First-principles data

Task: estimate the DFT-PBE result for a zinc-blende Si0.5Ge0.5(110) slab (F-43m) (7.9 Å thick hydrogen-passivated film).
Answer: electron affinity 3.4 eV

Task: estimate the DFT-PBE result for a neutral Sc-on-Al antisite in ScAlO3 (R3c) (40-atom cell).
Answer: mean outward shift of the defect site's first shell of neighbours 0.119 Å and largest shift of a host atom 0.141 Å

Task: estimate the r2SCAN+rVV10 result for ScLa2FeO6 (R-3) (remark: not the ground state).
Answer: net moment 0.5 μB/atom

Task: estimate the DFT (LDA) result for ZrMoS4 (Pmma).
Answer: calculated band gap 0.0 eV

Q: What does DFT-PBE give for a neutral carbon monovacancy (site 1 of 8) in ordered Ta0.75Nb0.25SiC2 (P3m1) (48-atom cell, μi = μi(pure element))?
A: The defect formation energy is 1.1 eV.

Task: estimate the DFT-PBEsol result for an ordered Sc0.6In0.2Al0.2N(110) slab (I4mm) (6.7 Å slab).
Answer: surface energy 1.1 J/m2

Q: What does DFT-PBE give for a ZnBeO2(11-20) slab (P3m1) (7.4 Å slab)?
A: The mean distance to the nearest neighbour is 1.692 Å, the distance between the film's outermost nuclei is 6.303 Å and the shortest distance between two atoms is 1.546 Å.

Task: estimate the HSE06@PBE result for ordered In0.5Ga0.5S0.75Te0.25 (Cm).
Answer: calculated smallest direct gap 1.341 eV

Q: What does DFT-PBEsol give for a silicon substitutional on boron in InBNSb (P3m1) (1 in every 9 substituted)?
A: The density of states within about 0.4 eV of the Fermi level is 0.166 states/eV per atom.

Q: What does DFT-PBEsol give for an ordered Sn0.5Ge0.25Si0.25(11-20) slab (R3m) (8.5 Å thick hydrogen-passivated film)?
A: The ionization energy is 4.5 eV.

Q: What does DFT-PBE give for a rock-salt potassium iodide(001) slab (7.2 Å slab)?
A: The electron affinity is 1.8 eV.
When KI (Fm-3m) is measured, the electron affinity is 1.1 eV.

Q: What does PBE+D4 give for a bromine substitutional on tellurium (3-fold site) in a sheet of antimony telluride (1 in every 21 substituted) (remark: doubtful)?
A: The work function is 4.1 eV.

Q: What does HSE06@PBE give for neutral antisite zirconium on the germanium sublattice (site 2 of 2) in ordered Hf0.5Zr0.5GeO4 (I-4) (supercell of 24 atoms)?
A: The calculated widest gap near the Fermi level is 5.934 eV and the calculated gap between filled and empty levels is 5.934 eV.

Task: estimate the DFT-PBE result for a MoNbN2(11-20) slab (P63/mmc) (7.2 Å slab).
Answer: surface energy 2.5 J/m2

Task: estimate the r2SCAN+rVV10 result for a neutral titanium monovacancy in β-titanium trichloride (P63/mcm) (supercell of 24 atoms).
Answer: largest spin moment on one atom 0.051 μB

Q: What does MACE-MPA-0 (machine-learned potential) give for TiHfPbSrO6 (I-4) (remark: doubtful: the cell and its end members may not have kept one structure)?
A: The energy of mixing from Sr2HfTiO6 and Pb2HfTiO6 in the I4/m structure is -6.778 meV/atom.

Task: estimate the DFT (r2SCAN) result for a neutral aluminum monovacancy (site 7 of 7) in Al11NiTi4 (P4mm) (supercell of 32 atoms).
Answer: density of states within about 0.4 eV of the Fermi level 0.488 states/eV per atom, spin polarisation near the Fermi level -2.76 %, net spin moment of the cell 2.18 μB and largest spin moment on one atom 0.646 μB

Task: estimate the PBE+D3 result for an arsenic substitutional on sulfur (site 2 of 3) in Cd6S5Se (P-3m1) (1 in every 15 substituted) (remark: doubtful).
Answer: density of states within about 0.4 eV of the Fermi level 0.184 states/eV per atom

Task: estimate the DFT-PBE result for a (010)-oriented slab of ordered Sn0.5Si0.5O2 (film thickness ca. 10 Å, Miller indices {110} in the underlying tetragonal lattice, S substitution at the outermost O positions).
Answer: work function 5.5 eV

Task: estimate the rev-vdW-DF2 result for Zr4CN3 (Pm-3m) (remark: doubtful).
Answer: density of states within about 0.4 eV of the Fermi level 0.296 states/eV per atom

Task: estimate the DFT (r2SCAN) result for CoNiGeSi (Pmm2).
Answer: energy of formation -0.2 eV/atom

Task: estimate the r2SCAN+D3(BJ) result for neutral antisite sulfur on the selenium sublattice (site 2 of 3) in ZrSSe (P3m1) (supercell of 36 atoms).
Answer: mean outward shift of the defect site's first shell of neighbours -0.025 Å and largest shift of a host atom 0.027 Å

Task: estimate the r2SCAN+D3(BJ) result for a silicon substitutional on bismuth in bismuth bromide (C2/m) (1 in every 8 substituted).
Answer: net spin moment of the cell 0.999 μB and largest spin moment on one atom 0.281 μB

Task: estimate the DFT-PBEsol result for a fluorite-type strontium fluoride(111) slab (13.3 Å slab).
Answer: electron affinity 1.3 eV

Task: estimate the DFT-PBEsol result for a CuAu I(110) slab (16.0 Å slab).
Answer: density of states within about 0.2 eV of the Fermi level 0.276 states/eV per atom

Task: estimate the MACE-MPA-0 (machine-learned potential) result for Nb2Li16P8O (R-3).
Answer: energy of formation -0.8 eV/atom

Q: What does PET-MAD-S 1.6 (machine-learned potential) give for a 2D form of SnHf3Se8 (P-3m1) (1-layer-thick film) (remark: doubtful: it includes the strain energy of another functional's geometry)?
A: The energy of formation is -1.2 eV/atom.

Task: estimate the CHGNet 0.3.0 (machine-learned potential) result for an indium nitride(110) slab (F-43m) (8.9 Å slab).
Answer: surface energy 0.7 J/m2

Task: estimate the DFT-PBE result for fcc strontium.
Answer: density of states within about 0.4 eV of the Fermi level 1.278 states/eV per atom

Task: estimate the WC result for Cd2MgSeTe2 (P3m1).
Answer: calculated smallest direct gap 0.786 eV

Task: estimate the r2SCAN+rVV10 result for an arsenic substitutional on selenium in ordered Hf0.5Zr0.5SSe (P-3m1) (1 in every 8 substituted).
Answer: calculated gap between filled and empty levels 0.000 eV

Q: What does revPBE give for MnSc2S3 (Immm) (remark: not the ground state)?
A: The density of states within about 0.4 eV of the Fermi level is 0.499 states/eV per atom, the spin polarisation near the Fermi level is -19.88 % and the largest spin moment on one atom is 3.854 μB.